Simulation summary

According to r2SCAN+rVV10, the band of the N-C stretch of CH3 bonded to N (mixed with the C-C stretch of CH3 bonded to C; the 3rd highest in wavenumber of 3 such; 2 modes per cell) at the reacting site after the step O-H* + Hf(NEtMe)4 → O-Hf(NEtMe)3* + HNEtMe on a-SiO2 surface at a coverage of 4.1 OH/nm² (1.5 nm² cell) (remark: not checked against measurements; one small patch, and a learned potential made the glass; the product may have lower forms) has a surface-normal component of the infrared intensity per cell of 82 km/mol.

At the harmonic transition-state theory on RPBE//rev-vdW-DF2 level, the decomposition of adsorbed Mo(NH)(OH) to adsorbed Mo(OH) and NH over the Mo/N-terminated (001) surface of β-Mo2N shows a log10 of the forward rate constant in s⁻¹ at 200 °C of 0.4, a log10 of the forward rate constant in s⁻¹ at 300 °C of 2.9, a log10 of the forward rate constant in s⁻¹ at 400 °C of 4.6 and a lg(k_rev/s⁻¹) at 300 °C, site-normalised, unit coverages of 7.1.